According to HSE06, Mn2Zn5Ga (space group Pbam) has a volume per atom of 15.1 Å³/atom.
According to PBEsol+DMFT, Fe5WSi4 (space group P4/mmm) has a maximum dynamically screened moment of a d shell in the paramagnetic state of 0.133 μ_B, a largest unscreened (instantaneous) d-shell local moment of 1.639 μ_B and a mass enhancement factor of 1.228.
According to r2SCAN, La3B2C2As2 (space group C2/m) has a formation energy of -0.70 eV/atom.
According to LDA, MgPb4S3Se2 (space group R3m) has a reciprocal of the direction-averaged inverse hole effective mass of 0.870 mₑ.
According to OFR2, Sn7Si2C3 (space group P3m1) (at 4 gigapascals) has a N(E) within ~0.4 eV of E_F of 0.376 states/eV per atom.
At the HSE06 level, ZnTiN2 (space group P3m1) shows a m_e* of 1.66 mₑ.
According to rev-vdW-DF2, Cr3Ni (space group Cmmm) has a N(E) within ~0.2 eV of E_F of 0.996 states/eV per atom and a mean magnitude of the group velocity on the Fermi surface of 3.170 10⁵ m/s.
At the PBEsol level, ZrSiS (space group P4/nmm) (-3% (110) biaxial strain) shows a total energy per atom referenced to zero strain of 34.96 meV per atom and a direction-averaged in-plane stress σ_ip (positive for tension) of -11.99 GPa.
At the HSE06 level, Zr3Pt2NiGe3 (space group P3m1) shows an a of 4.284 angstrom, a c lattice constant of 10.49 angstrom, a density of 9.367 g/cm^3, an average nearest-neighbour interatomic distance of 2.584 angstrom, a shortest Pt–neighbor distance in the first coordination shell of 2.632 angstrom and a longest Pt bond length in the first coordination shell of 2.685 angstrom.
According to r2SCAN, AgPd7Al8 (space group Cm) has a volume per atom of 15.5 Å³/atom.
At the HSE06 level, Cs2NaZnF6 (space group Fm-3m) (+1% biaxial strain in the (111) plane) shows a total energy per atom referenced to zero strain of 0.730 meV per atom and a direction-averaged in-plane stress σ_ip (positive for tension) of 0.676 GPa.
According to SevenNet-0 (machine-learned potential), Hf2Co3Ge (space group P63/mmc) has a VRH shear modulus G of 57.66 GPa, a Hill Young's modulus E_H of 157.0 GPa, an elastic modulus C11 of 262.6 GPa, an elastic modulus C12 of 134.2 GPa, an elastic modulus C13 of 149.2 GPa and an elastic modulus C33 of 324.8 GPa.
At the PET-OMAD-S (machine-learned potential) level, CsNa2Cl3 (space group P-3m1) shows a lowest ω_opt(Γ) (< 0 if imaginary) of 58.29 cm^-1.
According to optB86b-vdW, NpPd2Ge2 (space group I4/mmm) has a N(E) within ~0.2 eV of E_F of 1.529 states/eV per atom, a spin polarization near the Fermi level of 52.12 % and a largest atomic spin magnetic moment of 3.673 μ_B.
According to PET-MAD-S 1.6 (machine-learned potential), Sn3Bi2Se6 (space group P-31m) (remark: without LO-TO splitting) has a highest optical phonon frequency at Γ of 158 cm^-1.
At the PBEsol level, CdGa4As4Se (space group R3m) (+1% [11-20] uniaxial strain) shows a total energy per atom referenced to zero strain of 0.612 meV per atom and an applied uniaxial stress (σ > 0 for tension) of 0.924 GPa.
According to PET-OMat-S (machine-learned potential), InAl3B2N6 (space group P3m1) (at 10 gigapascals) has a volume per atom of 9.5 Å³/atom.
According to SevenNet-0 (machine-learned potential), Cu2CdSiSe4 (space group I-42m) (remark: without LO-TO splitting) has a highest optical phonon frequency at Γ of 378 cm^-1.
According to rVV10, MnFeCo3PtNi2 (space group P2/m) (+3.6% (001) biaxial strain) has a magnetization M of 1.50 Bohr magnetons per atom.
According to PBEsol, Fe2CoCuB4 (space group Imm2) has an a of 2.898 angstrom, a b of 2.974 angstrom, a c lattice constant of 14.59 angstrom, a density of 7.328 g/cm^3, an average nearest-neighbour interatomic distance of 1.938 angstrom and a shortest Fe–neighbor distance in the first coordination shell of 1.999 angstrom.
According to TM, Mn2FePt2CoAl2 (space group P-4m2) has a N(E) within ~0.2 eV of E_F of 0.411 states/eV per atom, a spin polarization near the Fermi level of 92.54 % and a largest atomic spin magnetic moment of 3.202 μ_B.
According to PBEsol+DMFT, NaBaCoH6 (space group F-43m) (shear strain of +2.25% between the [110] and [001] directions) has a computed band-gap energy of 1.80 eV.
According to r2SCAN, Pt3Au3NiSn (space group Amm2) has a largest atomic spin magnetic moment of 0.900 μ_B.
According to PBEsol, Co3Cu2Al (space group C2/m) has a volume per atom of 11.2 Å³/atom.